First-principles data

[r2SCAN+rVV10] Cu1 Sb1 Sr1 (P6_3/mmc): bulk modulus B0 = 56 GPa